DFT results

Calculations on rhombohedral La2PtAl3 intermetallic in R-3m, #166 (at 2 gigapascals) with HSEsol yield a softest optical mode frequency at q = 0 (negative if unstable) of 89.61 cm⁻¹.
Calculations on rhombohedral BaRhAs2 (barium rhodium arsenide) in R-3m, #166 with N12 yield a computed bandgap energy of 0.00 eV.
Calculations on tetragonal KSe8 (potassium selenide) in I4/mmm, #139 with LDA (remark: without LO-TO splitting) yield a top zone-centre optical mode of 339 cm⁻¹.
With PET-MAD-S 1.6 (machine-learned potential), we obtain for CdZn4SeTe4 in R3m (-2.4% biaxial strain in the (10-10) plane) (remark: without LO-TO splitting) a top zone-centre optical mode of 229 cm⁻¹.
Calculations on rhombohedral V2W2O11 (vanadium tungsten oxide) in R-3m, #166 with DD-r2SCANH yield a computed minimum direct energy gap of 1.984 eV.
With MACE-MPA-0 (machine-learned potential), we obtain for orthorhombic Pt2B (platinum boride) in Pnnm, #58 a highest Gamma-point phonon wavenumber of the calculated cell of 605.3 cm⁻¹.
Calculations on trigonal PtPbSbO6 in P312, #149 with HSE06 yield a softest optical mode frequency at q = 0 (negative if unstable) of 98.38 cm⁻¹.
With LDA, we obtain for Ga2Al2P3Bi in P3m1 a N(E) within ~0.2 eV of E_F of 0.147 states/eV per atom.